the aqueous cleavage of the Ge-F bond of Ge(OH)3-F by OH⁻, 3 further explicit waters, etchant at 1 mol/L, associative path / LC-ωPBE-D3(BJ)/SMD//B3LYP-D4 (remark: this method missed its lab check) / free energy of the pre-reaction complex with respect to the isolated reactants at 25 °C: -13.4 kJ mol⁻¹ / relative Gibbs free energy of TS1 (Ge-O bond forming and 2 H transfers, 25 °C, separated reactants set to zero): 13.2 kJ mol⁻¹ / Gibbs free energy of the intermediate (adduct) relative to the separated reactants at 25 °C: -44.9 kJ mol⁻¹ / relative free energy of TS2 at 25 °C (Ge-F cleavage, separated reactants taken as zero): -24.9 kJ mol⁻¹ / Gibbs free energy of the product complex relative to the separated reactants at 25 °C: -43.6 kJ mol⁻¹
reduced-density amorphous InGaZnO$_4$ (ρ = 5.24 g cm⁻³), O atom (bonded to 2 Ga and 2 Zn; 3.08 Å from the defect) at interstitial H (charge -1; as H on metal; nearest metals In at 1.8 Å, In at 2.8 Å, Ga at 3.0 Å, Zn at 3.2 Å and In at 3.3 Å) / HSE06 on r2SCAN geometries (remark: such values missed their lab check; a learned potential made the glass; usually not the lowest form at this charge; includes a lasting rearrangement of the glass) / ¹⁷O QCC (C_Q): 2.80 MHz
amorphous In-Ga-Zn oxide (In:Ga:Zn = 10:1:1), O atom (bonded to 3 In; 2.76 Å from the defect) at an O vacancy (charge +2; the missing O was bonded to 3 In and 1 Zn; nearest metals In at 2.5 Å, In at 2.5 Å, In at 2.6 Å, Zn at 2.7 Å and In at 3.3 Å) / HSE06 on r2SCAN geometries (remark: such values missed their lab check; a learned potential made the glass) / ¹⁷O QCC (C_Q): 5.55 MHz
Ge(OH)$_2$F-SiH$_3$ + CH3C(O)OOH reaction in water (Ge-Si bond oxidation, cluster model of SiGe), 3 additional explicit water molecules, 1 M etchant, stepwise oxidation / ωB97M-V/SMD//B3LYP-D4 (remark: this method missed its lab check; a lower path may exist; ωB97M-V's barriers for Ge and SiGe are far above those from measured etch rates) / in vacuo electronic energy contribution to the free energy of activation at 25 °C: -20.4 kJ mol⁻¹ / continuum solvation correction ΔΔG_solv to the free-energy barrier at 25 °C: 34.1 kJ mol⁻¹ / zero-point correction to the Gibbs free energy barrier at 25 °C: 4.9 kJ mol⁻¹ / thermal contribution to the activation enthalpy (excluding zero-point energy) at 25 °C: -2.9 kJ mol⁻¹ / entropic barrier −TΔS‡ at 25 °C: 59.6 kJ mol⁻¹
diamond-cubic Ge (Fd-3m), Cr on Ge's site / DD-RSH-CAM (remark: a further charge may be stable; this method missed its lab check) / highest stable charge state: 0.00 e
Ta2N (P-31m), H trapped at a vacancy of Ta, H next to 3 Ta and 1 N, including the vacancy's formation, H taken from H2 gas, removed Ta referred to the pure element / DFT (r2SCAN) (remark: not checked against measurements) / solution energy without ZPE correction: 2.02 eV / E$_{sol}$ (with ZPE): 2.10 eV
pseudomorphic Co on Al(110) / rev-vdW-DF2 (remark: the same calculation in r2SCAN+rVV10 missed its lab check on wetting; includes a change of the substrate itself; a form with a torn or sheared substrate is lower) / energy cost per film atom of growing monolayer 1 from strain-free bulk metal (negative when wetting is favoured): 0.00 eV / per-atom energy of added monolayer 2 with the unstrained bulk metal as zero: 1.00 eV / γ(1 ML/substrate) − γ(bare substrate), with μ$_{metal}$ = E$_{bulk}$: 0.00 J m⁻² / E$_b$ per atom at 1 ML vs. free atoms (positive = bound): 5.17 eV / ΔE$_{bury}$ per atom (first ML beneath one substrate layer): -0.80 eV
As replacing one Ni atom at a depth of 0.7 Å in Ni-terminated δ-Ni$_2$Si(100), c > a > b cell setting, As does not stay on the site when relaxed / r2SCAN+rVV10 on rescaled rev-vdW-DF2 geometries (remark: the same calculation in rev-vdW-DF2 missed its lab check on pure metals; the clean slab may be magnetic) / substitution energy ΔE$_{sub}$ (As source: AsH$_3$ gas minus 3/2 H$_2$, Ni sink: bulk ferromagnetic Ni): -0.60 eV
amorphous ZrO2, one Kr atom, at one cell's bottleneck, in a ring of 5 Zr and 5 O atoms, centred 1.78 Å from the nearest atom of the undisturbed glass, closest contact Kr to O 2.50 Å / r2SCAN+rVV10 (remark: a learned potential made the glass; bonds of the glass change; a lower path may be missing) / site-to-site jump distance across the barrier: 5.0 Å / largest net host-atom displacement for the hop across the barrier: 2.2 Å / E$_{TS}$ − E(shallower site) for that single hop at coarser settings: 0.69 eV / saddle-point energy of that single hop relative to its lower-energy endpoint (lower-precision settings): 4.13 eV
clean Cu(111) compared with amorphous SiO$_2$ with an OH density of 4.1 nm⁻², initial uptake of tetraisopropoxohafnium after the inhibitor (dimethylamino)trimethylsilane (100 Pa; a full layer wherever it stays), p$_{precursor}$ = 10 Pa / transition-state theory on optB88-vdW//r2SCAN+rVV10 (no better than guessing on published processes) (remark: r2SCAN+rVV10 missed its lab check on sticking probabilities; first steps on ideal surfaces, not a film's selectivity; one patch of a glass that a learned potential made; the slab has a lower form; this approach missed its lab check on selectivity; uptake on Cu(111) may be too high; uptake on SiO2 may be too high) / log10[uptake rate on Cu(111) / uptake rate on SiO$_2$] at 150 °C: 12.5
V_O near the a-ZrO$_2$/a-Al$_2$O$_3$ interface, 0.6 Å from interface 2 in a-ZrO$_2$, coordinated by 1 Al and 3 Zr / DFT (r2SCAN) (remark: one site in one model; a nearby site is lower; a lower state of another sort isn't counted; a lower structure may be missing; the same calculation in HSE06 missed its lab check) / spacing of the (q/q−1) and (q+1/q) charge transition levels, U_eff = ε(q/q−1) − ε(q+1/q), at q = +1: 0.03 eV
decomposition of adsorbed Mo(NH)(CO)3 to adsorbed Mo(CO)3 and NH over the Mo/N-terminated (001) surface of β-Mo2N / r2SCAN+rVV10//rev-vdW-DF2 (remark: the same calculation in rev-vdW-DF2 missed its lab check) / activation energy from the adsorbed reactant: 0.69 eV
the reaction Co(tmeda)Cl2* + SiI3* → Co(tmeda)Cl* + SiClI3* on Co/Si-terminated CoSi(100), tmeda: tetramethylethylenediamine / RPBE//rev-vdW-DF2 (remark: close to its periodic image, so may depend on the cell's size; the barrier may be too low, as DFT didn't follow the whole path; the barrier may be far too high, as the path may not begin at the reactant's lowest pose) / ΔE‡ from the separately adsorbed reactants: 1.45 eV
tetragonal (P42/nmc) ZrO2 with Ce on 6.25% of the cation sites, clamped to the polar phase's (001) plane at 0% biaxial strain, in its own lowest orientation, one quasi-random Zr30Ce2O64 cell / HSE06 on r2SCAN+rVV10 geometries (remark: the same calculation in r2SCAN+rVV10 missed its lab check) / energy relative to the polar orthorhombic Pca2_1 film: 27.8 meV per formula unit
pristine TiN(100), reaction Mo(C6H6)2 → C12H11Mo* + H* (by C-H scission, on the surface's metal atoms) at a full inhibitor layer of bis(dimethylamino)dimethylsilane (bound by SiMe2(NMe2)2 → SiC4H12N* + C2H6N*; 1.1 per nm²), 1.78 nm² supercell, gas pressure 10 Pa / transition-state theory on optB88-vdW//r2SCAN+rVV10 (remark: not checked against measurements; a structure isn't fully relaxed; from a constrained structure, not a true saddle; with estimated vibrations) / log10 of the reaction probability per impingement at T = 250 °C: -14.9
As dangling bond (backed by one Al, one Ga and one In) with added OH near the interface of Al2O3 on As-terminated In0.5Ga0.5As(001), 0.8 Å into In$_{0.5}$Ga$_{0.5}$As from its As-terminated (001) underside, which forms interface 2 with Al$_2$O$_3$ / hybrid DFT (HSE06) (remark: one site in one model; the passivant doesn't stay bonded at the defect; the defect moves or rebonds away from this site; this method missed its lab check) / isotropic hyperfine coupling constant A$_{iso}$ of the 75As nucleus with the most spin density, charge state -1: 457.1 MHz
the reaction CH3CH2CHC* → CH3CHCHC* + H* on Ru(10-15) / rev-vdW-DF2 (remark: not checked against measurements) / Δ$_r$E for separately adsorbed species: -0.60 eV
a-InZnO (In:Zn = 1:1), H atom (neighbours Zn at 1.63 Å (which has 3 O), Zn at 1.87 Å (4 O), In at 2.42 Å (5 O); nearest O at 2.20 and 2.65 Å) at interstitial H (charge 0; as H on metal; nearest metals Zn at 1.6 Å, Zn at 1.9 Å, In at 2.4 Å, Zn at 3.1 Å and Zn at 3.2 Å) / HSE06 on r2SCAN geometries (remark: a learned potential made the glass; the structure isn't a minimum in HSE06; this form is never the stable one in HSE06) / isotropic ¹H HFCC: 615 MHz / smallest-magnitude principal value of the ¹H hyperfine tensor: 614 MHz / ¹H hyperfine coupling tensor principal component (intermediate in magnitude): 615 MHz / largest-magnitude principal value of the ¹H hyperfine tensor: 617 MHz
clean (110) surface of tungsten, C atom (in C3H7Si; bonded to 2 H, C and Si) of reacted Si(nPr)Cl3 (split into C3H7Si (on W) and 3 × Cl (on W)), coverage = 0.88/nm2 / r2SCAN+rVV10 (remark: other products may be lower) / minimum bond distance r$_{min}$(C–H): 1.09 Å / max. C-H bond distance: 1.10 Å / bond distance R(C–C): 1.53 Å / d_C-Si: 1.89 Å / vertical distance above the highest heavy atom of the adsorbate-free surface: 3.7 Å
Pd (palladium) (Fm$\bar{3}$m, No. 225), interstitial N (N$_{\mathrm{i}}$), most stable site without zero-point energy, N next to 4 Pd, N taken from NH3 with release of H2 / DFT (r2SCAN) (remark: this method missed its lab check on heats of solution; run without spin, though r2SCAN would give the crystal moments) / solution energy without ZPE correction: 2.28 eV
F on O's site in a stack of monoclinic HfO$_2$(010) between TiN(001) electrodes with 3.7 more O per nm², 3-fold Hf-coordinated site in m-HfO$_2$, 10.0 Å from the electrode's outermost plane at interface 1, 9.4×10¹³ cm⁻² / hybrid DFT (HSE06) (remark: one site in one model) / charge state of the defect when the electrode sets the Fermi level: 1 e / number of electrons donated to the metal gate by the defect, Bader partitioning: 0.58 / shortest bond length of the F atom, to Hf: 2.16 Å / net Bader charge of the F atom: -0.82 e
HNMe2 adsorbed on fluorinated monoclinic HfO2(-111), with 18.3 F per nm², coverage 0.76 per nm², intact / RPBE-D3//r2SCAN+rVV10 (remark: not checked against measurements; the surface is metastable, as it has a lower form; a bond of the surface opens) / adsorption energy E$_{ads}$ (negative = exothermic): -1.04 eV
gas-phase reaction ZrI3 → ZrI2 + I / a collision-limit estimate on PBE0-D3(BJ) (remark: not checked against measurements; a ground state's spin is unsure) / upper-limit estimate of log10(k$_∞$ / s⁻¹) at T = 200 °C: -22.5 / upper-limit estimate of log10(k$_∞$ / s⁻¹) at T = 300 °C: -15.6 / upper-limit estimate of log10(k$_∞$ / s⁻¹) at T = 400 °C: -10.7
one N atom replacing one O atom in amorphous In-Ga-Zn oxide (In:Ga:Zn atomic ratio 1:1:4), E$_F$ = E$_C$, relative to ½N$_2$ and ½O$_2$, O site bonded in the pristine host to Zn at 1.87, 1.92 and 1.93 Å and In at 2.24 Å / DD-PBE0 (remark: a learned potential made the glass; not checked against measurements, and a related check on crystals missed; a single hole may be bound too weakly; one site in one model) / formation energy in charge state 0: 4.91 eV